First-principles data

formula  system  theory  remark  reaction energy E_rxn, non-interacting separate adsorbates [eV]
reaction RuO(dmbd)* → RuO* + dmbd* on Ru(10-11)  dmbd: 2,3-dimethylbutadiene  RPBE//rev-vdW-DF2  this method puts whole depositions too far uphill  -0.18
bond scission of adsorbed BN(CH₃)₂ that gives N(CH₃)₂* and B* on molybdenum (321)  -  RPBE//rev-vdW-DF2  not checked against measurements  -0.02